Computed values

r2SCAN molecular dynamics predicts that the recoil ejection of Ni from the surface of bare NiSi(010), in the setting Pnma, whose b is the shortest axis (Ni launched straight out along the surface normal, E_recoil = 7.637 eV, 3×Ni-Ni + 4×Ni-Si bonds, 0.03 Å under the highest atom, A = 1.13 nm², T = 0 K, one run) has an upward displacement of the Ni atom at 10.31 fs of 0.51 angstrom, an upward displacement of the Ni atom at 22.11 fs of 1.04 angstrom, an upward displacement of the Ni atom at 35.45 fs of 1.58 angstrom, an upward displacement of the Ni atom at 47.94 fs of 2.02 angstrom, an upward displacement of the Ni atom at 65.15 fs of 2.55 angstrom and an upward displacement of the Ni atom at 86.06 fs of 3.07 angstrom.